formula; symmetry; method; result
V-Mo-Pd compound VMoPd; P4/nmm; PBEsol; bulk modulus 232 GPa
ordered HgSe0.125Te0.875; P3m1; HSE06; lowest Γ-point phonon frequency excluding acoustic modes (imaginary reported as negative) 12.82 cm-1
zinc indium germanide (ZnInGe); P4/nmm; HSE06; heat of formation 0.2 eV/atom
strontium palladium antimonide (SrPdSb); P63/mmc; r2SCAN; volume 27 Å³/atom